* dimerized Si0.5Ge0.5(100)-(2×1) with all dimer atoms singly capped by hydrogen, etch step (*Ge)2(*SiH)GeH + F(g) → (*Ge)2(*SiH)Ge• + HF(g) (F• taking H), 1.22 nm² cell: RPBE//r2SCAN+rVV10 (remark: r2SCAN+rVV10 missed its lab check on barriers; no saddle was found; one random arrangement of the alloy; semilocal DFT tends to lower or remove radicals' barriers) overall barrier height (greatest energy of any state above any preceding one, desorption steps included) 0.00 eV